- Sr2Ag2Ga [C2/c, No. 15], (100) surface, 10.0-Å-thick slab: SOGGA density of states within about 0.2 eV of the Fermi level 0.644 states/eV per atom
- Pd7CuP2 [I4/mmm, No. 139], (100) surface, 3.9-Å-thick slab: r2SCAN+SOC (remark: doubtful) density of states within about 0.2 eV of the Fermi level 0.325 states/eV per atom
- LiTl [Pm-3m], (110) surface, 16.9 Å film: PBEsol density of states within about 0.2 eV of the Fermi level 0.349 states/eV per atom
- Ta3TiC4 [I4/mmm, No. 139], (100) surface, 6.6-Å-thick slab: PBEsol density of states within about 0.2 eV of the Fermi level 0.287 states/eV per atom
- K2IrCl2Br4 [C2/m, No. 12], (001) surface, 11.7-Å-thick slab: TASK density of states within about 0.2 eV of the Fermi level 0.581 states/eV per atom, spin polarisation near the Fermi level -97.45 %, largest spin moment on one atom 0.650 μB
- TaNb4Se2S2 [C2/m, No. 12]: rev-vdW-DF2 density of states within about 0.2 eV of the Fermi level 0.524 states/eV per atom
- PdAgSn2, (11-20) film, about 10 Å thick, with Sb for the outermost Sn: BEEF-vdW density of states within about 0.2 eV of the Fermi level 0.386 states/eV per atom
- UFeSi [Pnma], (010) surface, 3.8 Å film: r²SCAN density of states within about 0.2 eV of the Fermi level 1.098 states/eV per atom
- Sr2InSn [P2_1/m, No. 11], (100) surface, 12.5-Å-thick slab: rev-vdW-DF2 density of states within about 0.2 eV of the Fermi level 0.710 states/eV per atom
- BaNi3 [R-3m, No. 166], (11-20) surface, 6.1-Å-thick slab: PBEsol+SOC density of states within about 0.2 eV of the Fermi level 1.306 states/eV per atom, largest spin moment on one atom 0.526 μB, largest orbital moment on one atom, in size 0.063 μB
- Au3Ag8, (100) surface slab, ~9 Å slab cut parallel to {510} of the cubic parent structure, with Cu occupying the outermost Ag sites: PBEsol density of states within about 0.2 eV of the Fermi level 0.276 states/eV per atom
- TiNb2C [P6_3/mmc, No. 194]: HISS density of states within about 0.2 eV of the Fermi level 0.784 states/eV per atom
- CrMnRuAs [F-43m], (110) surface, 8.3 Å film: PBEsol (remark: doubtful) density of states within about 0.2 eV of the Fermi level 0.885 states/eV per atom, spin polarisation near the Fermi level 32.61 %, largest spin moment on one atom 3.217 μB
- BaGa2Ge2 [Cmcm, No. 63], (100) surface, 8.8-Å-thick slab: HSEsol density of states within about 0.2 eV of the Fermi level 0.240 states/eV per atom
- Ni2Si [Pmmn, No. 59], (010) surface, 3.8-Å-thick slab: r²SCAN density of states within about 0.2 eV of the Fermi level 0.967 states/eV per atom
- VSn3S3Se5 [Pm, No. 6], atomically thin sheet, thickness of 2 layers: r2SCAN+D3(BJ) density of states within about 0.2 eV of the Fermi level 0.189 states/eV per atom, spin polarisation near the Fermi level 85.26 %, largest spin moment on one atom 1.291 μB
- CoGa2Al6 [Immm]: HSE06 density of states within about 0.2 eV of the Fermi level 0.197 states/eV per atom
- VRh3 [P6_3/mmc, No. 194], (0001) surface, 8.5-Å-thick slab: HSE12 density of states within about 0.2 eV of the Fermi level 0.759 states/eV per atom
- FePt2 [I4_1/amd, No. 141], (001) surface, 5.7-Å-thick slab: HSE06 density of states within about 0.2 eV of the Fermi level 0.521 states/eV per atom, largest spin moment on one atom 3.772 μB
- BaAg2BSe4 [I-42m], (100) surface, 17.0 Å film: PBEsol density of states within about 0.2 eV of the Fermi level 0.374 states/eV per atom
- Ni3Ge [I4/mmm, No. 139], (100) surface, 9.0-Å-thick slab: SCAN+rVV10 density of states within about 0.2 eV of the Fermi level 0.941 states/eV per atom
- Fe5Ga [Cmmm, No. 65], (100) surface, 7.8-Å-thick slab: PBEsol density of states within about 0.2 eV of the Fermi level 0.997 states/eV per atom, spin polarisation near the Fermi level -25.10 %, largest spin moment on one atom 2.558 μB
- Zr2In [P6_3/mmc, No. 194]: r2SCAN+rVV10+SOC density of states within about 0.2 eV of the Fermi level 0.996 states/eV per atom
- Sc2IrCoGa4 [Amm2, No. 38], (010) surface, 10.2-Å-thick slab: HSE06 density of states within about 0.2 eV of the Fermi level 0.553 states/eV per atom